Simulation summary

Task: estimate the GGA-PBEsol result for NaBiTi2O6 in R3 (in the NaBiHf2O6 lattice) (remark: without LO-TO splitting).
Answer: highest Γ-point phonon frequency 754 cm^-1

Task: estimate the rigid-ion Morse (force field) result for ZrTiGe2O8 in Immm (at p = 10 GPa).
Answer: lowest optical-branch frequency at the BZ center (negative for an imaginary mode) 169.6 cm^-1